{"formula": "Mg₃₁NbC₄₈", "sg": "Cm, no. 8", "xc": "r2SCANh", "formation energy [eV per atom]": 0.14}
{"formula": "U₃Pt₅Si", "sg": "Ima2, no. 46", "xc": "r²SCAN", "density [g/cm³]": 16.33, "energy above competing phases [meV/atom]": 7, "cohesive energy [eV/atom]": 6.45, "states at Fermi level [per eV per atom]": 0.80}